DFT-PBEsol predicts that Pb4Cd3TeS2Se4 (space group Cm) (remark: doubtful: the cell and its end members may not have kept one structure) has a mixing energy relative to Pb4Cd3S3Se4 and Pb4Cd3Te3Se4 in the Cm structure of 0.689 meV per atom.